DFT results

| formula | system | method | remark | isotropic Ge-73 hyperfine coupling constant of the atom with the largest spin density, charge state -1 [MHz] |
|---|---|---|---|---|
| a Ge vacancy near the interface of Al2O3 on Ge(001) | 3.3 Å into the Ge from interface 1, the upper (001) face of Ge against Al2O3, at a site bonded to 4 Ge | HSE | one site in one model; the defect moves or rebonds away from this site; its rebonding leaves an atom further out short of a bond; a charge may be bound only by the small cell; this method missed its lab check | -272.8 |